| crystal | symmetry | system | theory | Q_Bader(Ir), q = +3 [e] | Q_Bader(Ir), q = +2 [e] | Q_Bader(Ir), q = +1 [e] | Q_Bader(Ir), q = 0 [e] | Q_Bader(Ir), q = -1 [e] |
|---|---|---|---|---|---|---|---|---|
| MgZn3Se4 | P-43m | Ir on Mg's site, an ordered alloy | DFT (r2SCAN) | 0.34 | 0.33 | 0.29 | 0.24 | 0.02 |